DFT results

[DFT-HSE06] YRh2NiB (space group No. 123): ΔH_f = -0.89 eV per atom
[GFN1-xTB (tight binding)] rhombohedral boron nitride, biaxial ε_∥ = +1%, (0001) plane: E_strain = 6.031 meV per atom, half-trace of the in-plane stress tensor (compression negative) = 10.22 GPa
[DFT-HSE06] RuCoGa2 (space group C2/m): mean atomic volume = 12.6 A^3/atom
[DFT-HSE06] In2AlGa3As4Sb2 (space group No. 8): enthalpy of mixing ΔH_mix from the Cm end members InGa2As2Sb and InAl2As2Sb = 7.140 meV per atom
[DFT-r2SCAN] Sn3Si4Ge2C3 (space group Cm): frequency of the highest optical mode at Γ in the computed cell = 709.0 cm-1, enthalpy of mixing ΔH_mix from the R3m end members SnGe2C and SnSi2C = 38.18 meV per atom
[DFT-r2SCAN] LaNbSe4 (space group No. 88): ΔH_f = -1.33 eV per atom
[DFT-r2SCAN] Mg2CdZnSe4 (space group P-4m2) (remark: without LO-TO splitting): maximum zone-center phonon frequency (no LO-TO splitting) = 333 cm-1
[HSE03+SOC] HfV2In4 (space group No. 139): near-Fermi-level density of states (DOS, window half-width ≈ 0.2 eV) = 0.271 states/eV per atom
[BEEF-vdW] ordered Sn0.5Ge0.5 (space group No. 164): mean atomic volume = 31.0 A^3/atom
[DFT-r2SCAN] Ti2AgAl3 (space group No. 65): near-Fermi-level density of states (DOS, window half-width ≈ 0.2 eV) = 0.452 states/eV per atom
[DFT-PBEsol] La2Ag3Al (space group Cm): ΔH_f = -0.34 eV per atom
[vdW-DF3-opt1] La2AsSe (space group No. 166) (remark: doubtful: it includes the strain energy of another functional's geometry): ΔH_f = -1.86 eV per atom
[DFT-HSE06] NaSrSb (space group No. 216): theoretical E_gap = 2.16 eV
[PET-OMAD-S (machine-learned potential)] Ti2SiGe (space group P2/m): lowest optical-branch frequency at the BZ center (negative for an imaginary mode) = 127.4 cm-1
[DFT-r2SCAN] potassium pentafluoroaluminate (space group No. 123): theoretical E_gap = 7.44 eV
[DFT-r2SCAN] TiNiAl2 (space group No. 63): density = 4.653 g/cm3, mean nearest-neighbour distance = 2.385 angstrom, lattice parameter a = 3.964 angstrom, unit-cell parameter b = 9.239 angstrom, lattice parameter c = 6.256 angstrom, Ti-site bond length averaged over the 13 nearest neighbours = 2.896 angstrom
[DFT-HSE06] NaAuO2 (space group C2/m): theoretical E_g^dir = 3.378 eV
[r2SCAN+rVV10] ordered Sn1.5Si0.5C3 (space group No. 160): mean atomic volume = 13.0 A^3/atom
[DFT-PBEsol] BaEuRu2Ir2Ge4 (space group C222): near-Fermi-level density of states (DOS, window half-width ≈ 0.4 eV) = 1.011 states/eV per atom, spin polarisation in the vicinity of the Fermi level = 60.82 %, arithmetic mean of the Voigt and Reuss shear moduli = 65.04 GPa, Young's modulus (Voigt–Reuss–Hill average) = 161.2 GPa, frequency of the highest optical mode at Γ in the computed cell = 272.3 cm-1, largest atomic spin magnetic moment = 6.730 μB
[DFT-PBEsol] La3Zr2N4 (space group No. 164) (remark: without LO-TO splitting): maximum zone-center phonon frequency (no LO-TO splitting) = 513 cm-1
[DFT-r2SCAN] RbGaF4 (space group P4/mmm): conduction-band effective mass = 0.52 m₀
[DFT-r2SCAN] GaAl3AsSb3 (space group P3m1): lattice parameter a = 4.271 angstrom, lattice parameter c = 14.08 angstrom, density = 4.411 g/cm3, mean nearest-neighbour distance = 2.592 angstrom
[DFT-r2SCAN] W2P3 (space group No. 187): density = 9.772 g/cm3, mean nearest-neighbour distance = 2.328 angstrom, lattice parameter a = 3.317 angstrom, lattice parameter c = 8.216 angstrom, W-site bond length averaged over the 6 nearest neighbours = 2.439 angstrom
[DFT-PBEsol] CrRh2 (space group No. 63): ΔH_f = -0.12 eV per atom